formula & space group & system & observed & functional & remark & result \\
\hline
Al4TiO8 & C2/m, no. 12 & - & - & r2SCANh, of the electrons alone, at long wavelengths & - & birefringence 0.152; refractive index 1.832 \\
CdNi2O4 & I4_1/amd, no. 141 & - & - & r2SCAN+U & - & density 6.35 g/cm³; energy above competing phases 29 meV/atom \\
InBi & Fm-3m, no. 225 & (111) facet & - & r2SCAN+rVV10 & - & surface energy 0.5 J/m2 \\
YScSe3 & Cmcm, no. 63 & - & - & DD-r2SCANH with spin-orbit coupling & - & calculated band gap 1.0 eV \\
Cu4ZrSe4 & I-42m & - & - & HSE06 & - & calculated least direct gap 2.55 eV; calculated band gap with spin-orbit coupling 2.47 eV; density 5.70 g/cm³; energy above competing phases 8 meV/atom \\
K5NbO5 & Pbcm, no. 57 & - & - & r2SCAN & - & volume 20 Å³/atom \\
SrGa3Ge & I4mm, no. 107 & - & - & linear response in r2SCAN & - & electron-phonon coupling λ 0.49 \\
Zr2Mo2C3 & C2/m, no. 12 & - & - & r2SCAN & - & density 7.40 g/cm³; energy above competing phases 5 meV/atom; cohesive energy 7.11 eV/atom; states at Fermi level 0.44 per eV per atom \\
CaLa2Sb2 & I4/mmm, no. 139 & - & - & r2SCAN+rVV10 & - & bulk modulus 40 GPa \\
CaY2O4 & Fd-3m & - & - & r2SCAN & - & shear modulus 49 GPa; Young's modulus 131 GPa \\
Tl2Ti2O5 & C2/m, no. 12 & - & - & r2SCAN+rVV10 & - & net moment 0.0 μB/atom \\
HfGeSe & P4/nmm & - & - & the Boltzmann equation for a metal (on r2SCAN's electron-phonon coupling, with PBEsol's spin-orbit correction) & - & mean free path of electrons at 300 K in r2SCAN, with any correction for spin-orbit coupling 23.5 nm; phonon-limited resistivity at 300 K in r2SCAN, with any correction for spin-orbit coupling 26.75 μΩ cm; resistivity at 300 K of a square wire 8 nm wide in r2SCAN, with any correction for spin-orbit coupling 83.7 μΩ cm; Drude lifetime of the electrons at 300 K in r2SCAN, with any correction for spin-orbit coupling 37.2 fs; ratio of the highest to the lowest resistivity by direction in r2SCAN, with any correction for spin-orbit coupling 5.55; phonon-limited resistivity at 300 K along the best direction in r2SCAN, with any correction for spin-orbit coupling 19.44 μΩ cm \\
Hf3Sn & I4/mmm, no. 139 & (112) facet & - & r2SCAN & - & work function 4.1 eV \\
La3CuGeSe7 & P6_3, no. 173 & - & - & r2SCAN+rVV10 & - & shear modulus 30 GPa; Young's modulus 78 GPa \\
Sr3TiVO7 & I4mm, no. 107 & - & - & r2SCAN+U & the magnetic order is undecided & net moment 0.0 μB/atom \\
Ta3CoAl2C & Fd-3m, no. 227 & - & - & r2SCAN & - & density 11.57 g/cm³; energy above competing phases -44 meV/atom; cohesive energy 6.78 eV/atom; states at Fermi level 0.38 per eV per atom \\
Ba3Y4O9 & R32 & - & - & r2SCAN & - & volume 17 Å³/atom \\
Mg3WN4 & Pmn21 & - & - & r2SCAN's bands fitted to HSE06's (with spin-orbit coupling) & - & band gap of the bands used, in HSE06 with spin-orbit coupling 4.80 eV \\
Na13Cd3 & Amm2, no. 38 & (011) facet & - & r2SCAN+rVV10 & - & surface energy 0.3 J/m2 \\
Cu2GaAlO4 & P-3m1 & - & - & a fit to the RPA's screening (on r2SCAN's bands) & - & inverse range of the screening 1.40 Å⁻¹ \\
Ba2Sc2O5 & Ima2 & temperature: 300 & - & Boltzmann equation in r2SCAN & - & mean lattice thermal conductivity in r2SCAN at 300 K 3.19 W/(m K); lattice thermal conductivity in its worst direction at 300 K by the Boltzmann equation in r2SCAN 2.70 W/(m K); ratio of the best direction's lattice thermal conductivity to the worst's at 300 K by the Boltzmann equation in r2SCAN 1.42; mean width of the phonons, as a share of their frequency, at 300 K by the Boltzmann equation in r2SCAN 3.41 %; share of the lattice thermal conductivity that is tunnelling between modes at 300 K by the Boltzmann equation in r2SCAN 14.38 % \\
SrCu2O4 & I4_1/a, no. 88 & temperature: 300 & - & Boltzmann equation in PET-MAD, on a structure that the potential relaxed and DFT didn't & - & share of the lattice thermal conductivity that is tunnelling between modes at 300 K by the Boltzmann equation in a learned potential 2.59 %; share of the heat-carrying phonons' scattering that is by four-phonon collisions at 300 K by the Boltzmann equation in a learned potential 4.2 %; free path beyond which half of the heat is carried at 300 K by the Boltzmann equation in a learned potential 61.9 nm; lattice thermal conductivity along a at 300 K by the Boltzmann equation in a learned potential 12.47 W/(m K); lattice thermal conductivity along b at 300 K by the Boltzmann equation in a learned potential 12.47 W/(m K); lattice thermal conductivity along c at 300 K by the Boltzmann equation in a learned potential 12.43 W/(m K) \\
YAu6Si2 & P4/mmm & (102) surface & - & r2SCAN & - & surface energy 1.0 J/m2 \\
CaAl2O4 & P2_1/c, no. 14 & - & formation enthalpy -2323 kJ/mol (298 K) & r2SCAN & - & energy of formation -3.3 eV/atom \\